Simulation summary

When monoclinic BiSbS₄ in #8 is calculated with r2SCAN+D3(BJ), the enthalpy of mixing ΔH_mix from the C2/m end members BiS₂ and SbS₂ is 3.890 meV atom⁻¹. When monoclinic BiSb₃S₈ in #8 is calculated with rev-vdW-DF2, the enthalpy of mixing ΔH_mix from the C2/m end members BiS₂ and SbS₂ is 2.804 meV atom⁻¹.